orthorhombic Mo<sub>2</sub>S<sub>3</sub>Te in No. 44 by PBE+D3(BJ) -> calculated energy band gap 0.46 eV